amorphous (Al2O3)0.288(MgO)0.329(HfO2)0.301(Y2O3)0.082 by r2SCAN+rVV10 (remark: a learned potential made the glass) => electronic dielectric constant 3.37, static dielectric constant 14.1
amorphous In10Ge23As35Se32 (at.%) by r2SCAN+rVV10 (remark: a learned potential made the glass) => electronic dielectric constant 13.4, static dielectric constant 20.6